## MoWAl (space group I4mm, tetragonal)
PBEsol results
lowest optical phonon at the zone centre (negative if imaginary): 166.9 cm⁻¹

## CoSb6Te2 (space group P-62m, hexagonal)
r2SCAN results
lowest optical phonon at the zone centre (negative if imaginary): -80.65 cm⁻¹

## NaTl-type GaLi
PET-OMat-S (machine-learned potential) results
lowest optical phonon at the zone centre (negative if imaginary): 166.5 cm⁻¹

## ceria (CeO2) (space group Fm-3m)
r2SCAN results
lowest optical phonon at the zone centre (negative if imaginary): 270.9 cm⁻¹

## RhIrAl2 (space group P4/mmm)
PBE results
lowest optical phonon at the zone centre (negative if imaginary): 117.3 cm⁻¹

## InPS4 (space group I-4, tetragonal), +1% axial strain in the [100] direction
PBE results
lowest optical phonon at the zone centre (negative if imaginary): 75.64 cm⁻¹
mean electronic relative permittivity: 5.328
long-wavelength refractive index (mean over directions): 2.308
measured: unstrained InPS4 (I-4): refractive index 2.3963 (at 546 nm, in the basal plane)

## InAsAl2P4 (space group P3m1, trigonal)
GFN1-xTB (tight binding) results
lowest optical phonon at the zone centre (negative if imaginary): 56.16 cm⁻¹

## ordered AlAs0.4Sb0.6 (space group I-4m2, tetragonal), under biaxial strain of +0.5% in the (001) plane
PBE+D3(BJ) results
lowest optical phonon at the zone centre (negative if imaginary): 54.64 cm⁻¹

## Li8ZrO6 (space group R-3)
PBE results
lowest optical phonon at the zone centre (negative if imaginary): 186.7 cm⁻¹
mean electronic relative permittivity: 3.418
long-wavelength refractive index (mean over directions): 1.849
birefringence (extraordinary less ordinary index): 0.029

## SnHfSi2O8 (space group Cmmm)
MACE-MPA-0 (machine-learned potential) results
lowest optical phonon at the zone centre (negative if imaginary): 104.2 cm⁻¹

## B1 NaI, ε = -4.5% along [111], all other strain components zero
PBEsol results
remark: doubtful
lowest optical phonon at the zone centre (negative if imaginary): 138.1 cm⁻¹

## CuSm2S4 (space group I4/mmm, tetragonal)
PET-OMat-S (machine-learned potential) results
lowest optical phonon at the zone centre (negative if imaginary): -122.7 cm⁻¹

## NbSSe, sheet
GFN1-xTB (tight binding) results
lowest optical phonon at the zone centre (negative if imaginary): 139.5 cm⁻¹

## ZrTiS4 (space group P-3m1), +3% biaxial strain in the (0001) plane, other dimensions held
PBE+D3(BJ) results
lowest optical phonon at the zone centre (negative if imaginary): -25.89 cm⁻¹

## CdSnO3 (space group R32), -3% biaxial strain in the (0001) plane
PBEsol results
lowest optical phonon at the zone centre (negative if imaginary): 84.76 cm⁻¹

## Sn2ZnMgO6 (space group R3, rhombohedral)
SevenNet-0+D3(BJ) (machine-learned potential) results
lowest optical phonon at the zone centre (negative if imaginary): 124.5 cm⁻¹

## 2H-NbS2
GFN1-xTB (tight binding) results
lowest optical phonon at the zone centre (negative if imaginary): -49.67 cm⁻¹

## Al4PAs2Sb (space group P3m1, trigonal)
LDA results
lowest optical phonon at the zone centre (negative if imaginary): 48.73 cm⁻¹

## Zn2MgSe3 (space group P3m1, trigonal)
LDA results
remark: doubtful
lowest optical phonon at the zone centre (negative if imaginary): 42.57 cm⁻¹

## ordered Ta0.5Nb0.5N (space group Pmm2, orthorhombic)
MACE-MPA-0 (machine-learned potential) results
lowest optical phonon at the zone centre (negative if imaginary): 157.7 cm⁻¹

## CuPt-type In0.5Ga0.5P, under biaxial strain of +3% in the (0001) plane
MACE-MPA-0 (machine-learned potential) results
lowest optical phonon at the zone centre (negative if imaginary): 68.75 cm⁻¹

## ordered Sn0.25Si0.75 (space group Pmn21, orthorhombic)
PBE results
lowest optical phonon at the zone centre (negative if imaginary): 52.48 cm⁻¹

## Cd5ZnS6 (space group P3m1), +0.5% biaxial strain in the (0001) plane
PBEsol results
lowest optical phonon at the zone centre (negative if imaginary): 26.85 cm⁻¹

## CaHF (space group F-43m, cubic)
PBEsol results
lowest optical phonon at the zone centre (negative if imaginary): 262.5 cm⁻¹
mean electronic relative permittivity: 2.931
long-wavelength refractive index (mean over directions): 1.712
birefringence (extraordinary less ordinary index): 0.000